Calculated properties

1. Si dangling bond (Si_3≡Si•) with added Br near the HfO₂/Si(001) interface, 0.6 Å deep in Si, interface 1, top HfO₂/Si(001) interface: HISS (remark: one site in one model; shallow levels aren't counted; a lower structure may be missing) q for all E_F within the Si band gap 0.00 e
2. Si dangling bond (backed by three O) after F addition, near the SiO₂/Si(110) interface (model 2), at a depth of 3.5 Å in amorphous SiO₂ from interface 1: HSE (remark: one site in one model; shallow levels aren't counted; a lower structure may be missing) q for all E_F within the Si band gap 0.00 e
3. Si_3≡Si• + NH₂ near the Al₂O₃/Si(001) interface, 0.9 Å deep in Si, interface 1, top Al₂O₃/Si(001) interface: HSE (remark: one site in one model; shallow levels aren't counted; a lower structure may be missing; the passivant also bonds to other atoms; its depth differs with its charge) q for all E_F within the Si band gap 0.00 e
4. near-interface N-Si2 dangling bond in the Si₃N₄/Si(001) system, at a depth of 3.3 Å in amorphous Si₃N₄ from interface 2: HSE (remark: one site in one model; shallow levels aren't counted) q for all E_F within the Si band gap -1 e
5. Si4O5N2 on Si(001), Si dangling bond (backed by three Si, a model of the Pb1 centre) with As in place of the Si near the interface, 1.1 Å into the Si from interface 2: HISS (remark: one site in one model; shallow levels aren't counted) q for all E_F within the Si band gap 0.00 e